First-principles data

hybrid DFT (HSE06) gives ordered Cd0.25Hg0.5Zn0.25Te0.25S0.75 [Amm2] a theoretical E_gap of 0.9 eV. DFT (LDA) gives GaCo2Y2 [Immm] an electronic density of states near the Fermi level (within about 0.4 eV) of 0.912 states/eV per atom. SevenNet-l3i5 (machine-learned potential) predicts that AlZn3Rh4 [I4/mmm] has a cell volume per atom of 14 Å^3/atom. DFT-PBEsol gives CuYSe2 [Pnma] a me* of 0.60 m_0. DFT-PBEsol gives ordered Ag2TiSTe1.5Se0.5 [P1] (remark: without LO-TO splitting) a highest optical phonon frequency at Γ of 401 1/cm. HSE03 predicts that Cu2CaGeTe4 [I-42m] (-0.8% biaxial strain in the (100) plane) has a cell volume per atom of 31 Å^3/atom. DFT (r2SCAN) predicts that InKP2S6 [Imm2] has an average distance from K to its 13 nearest neighbors of 3.612 Å. DFT (r2SCAN) gives Lu3K3Se4S2 [C2/m] (remark: doubtful) a me* of 0.57 m_0.